GGA-PBEsol predicts that a neutral Ga monovacancy (VGa) (site 1 of 3) in Ga3Al5P2As6 in R3m (48-site supercell) has a calculated largest eigenvalue gap in the neighborhood of the Fermi level of 0.464 eV and a calculated HOMO-LUMO gap of 0.000 eV.

r²SCANh predicts that Y substituting for Sc (site 1 of 4) in Sc7InN8 in P4/mmm (14.3% Y) has a calculated largest eigenvalue gap in the neighborhood of the Fermi level of 1.078 eV and a calculated HOMO-LUMO gap of 1.078 eV.

B3PW91 predicts that a neutral Cs monovacancy (VCs) in CsGdS2 in P63/mmc (32-site supercell) (remark: doubtful: the k-mesh, or the interpolation on it, may be too coarse) has a calculated largest eigenvalue gap in the neighborhood of the Fermi level of 2.691 eV.

GGA-PBEsol predicts that Sn incorporated on the In sublattice (SnIn) in InGa2N3 in Pmn21 (1-in-4 replacement) has a calculated largest eigenvalue gap in the neighborhood of the Fermi level of 0.490 eV and a calculated HOMO-LUMO gap of 0.000 eV.